Computed values

Within DFT (r2SCAN), an H atom (neighbours In at 1.92 Å (which has 5 O), In at 1.97 Å (5 O); nearest O at 2.69 and 2.74 Å) at interstitial H (charge -1; as H on metal; nearest metals In at 1.9 Å, In at 2.0 Å, Zn at 3.3 Å, Zn at 3.3 Å and Ga at 3.3 Å) in amorphous InGaZnO4 (remark: such values missed their lab check, which had only other elements; a learned potential made the glass; usually not the lowest form at this charge) is found to have a NQCC C_Q for ²H of 0.052 MHz and an asymmetry parameter η of the electric field gradient tensor of 0.23.